We ran r²SCAN+U on Ba8Ca8Mo7TeF56 (space group P1) and found that its ρ_calc is 4.49 g/cm³ and its ΔE vs. competing phases is 55 meV per atom.

When alpha-SrGe(PO4)2 is calculated with r2SCAN, the ρ_calc is 3.95 g/cm³, the ΔE vs. competing phases is -25 meV per atom and the E_coh per atom is 5.48 eV atom⁻¹.

When bcc V (spin-restricted) is calculated with r²SCAN+rVV10, the ρ_calc is 6.43 g/cm³, the E_coh per atom is 4.93 eV atom⁻¹ and the DOS at the Fermi level is 1.651 per eV per atom. In the lab, V (Im-3m) shows a density of 6.1 g/cm³ (293 K) and a cohesive energy of 510 kJ/mol.

When Sr24Hf5TiO36 (space group P-3) is calculated with r2SCAN, the ρ_calc is 5.87 g/cm³, the ΔE vs. competing phases is 66 meV per atom and the E_coh per atom is 5.96 eV atom⁻¹.